DFT results

| Formula | Case | Theory | Remark | Result |
|---|---|---|---|---|
| amorphous In-Zn oxide (In:Zn = 2:1) | In atom (bonded to 5 O at 2.08 to 2.23 Å), defect-free, quenched sample 8 | HSE06 on r2SCAN geometries | such values missed their lab check, which had only other elements; a learned potential made the glass | ¹¹⁵In C_Q -162 MHz |
| amorphous In-Zn mixed oxide with a molar In-to-Zn ratio of 5:1 | In atom (bonded to 6 O at 2.12 to 2.37 Å) (the higher in coupling of 2 such), defect-free, quenched sample 4 | DFT-r2SCAN | such values missed their lab check, which had only other elements; a learned potential made the glass | ¹¹⁵In C_Q 82 MHz; EFG asymmetry parameter η 0.89 |
| In-Ga-Zn oxide (amorphous, 3:2:1 metal atomic ratio) | In atom (bonded to 6 O; 3.04 Å from the defect) at interstitial H (charge +1; as a hydroxyl; nearest metals In at 2.6 Å, In at 2.6 Å, Ga at 2.6 Å, Ga at 2.7 Å and In at 3.0 Å) | HSE06 on r2SCAN geometries | such values missed their lab check, which had only other elements; a learned potential made the glass | ¹¹⁵In C_Q 93 MHz |
| amorphous In-Ga mixed oxide with a molar In-to-Ga ratio of 2:1 | In atom (bonded to 6 O at 2.11 to 2.36 Å), defect-free, quenched sample 7 | DFT-r2SCAN | such values missed their lab check, which had only other elements; a learned potential made the glass | ¹¹⁵In C_Q 234 MHz; EFG asymmetry parameter η 0.38 |
| amorphous In-Zn mixed oxide with a molar In-to-Zn ratio of 1:1 | In atom (bonded to 6 O at 2.08 to 2.47 Å), defect-free, quenched sample 5 | HSE06 on r2SCAN geometries | such values missed their lab check, which had only other elements; a learned potential made the glass | ¹¹⁵In C_Q 244 MHz |